DFT results

With HSE06, we obtain for N_O-H complex near the a-Al$_2$O$_3$/a-InGaZnO$_4$ interface (0.2 Å deep in a-InGaZnO$_4$, measured from interface 1) (remark: one site in one model; includes a wider rearrangement of the stack; its depth differs with its charge; the passivant doesn't stay bonded at the defect; an unsure charge correction; not checked against measurements) an E$_b$ (positive if bound) vs. interstitial H 4.7 Å into amorphous InGaZnO$_4$, E$_F$ at the valence band maximum of amorphous InGaZnO$_4$ of -0.58 eV and a binding energy (positive if bound) relative to interstitial H 4.7 Å into the amorphous InGaZnO$_4$, Fermi level at mid-gap of amorphous InGaZnO$_4$ of -0.58 eV.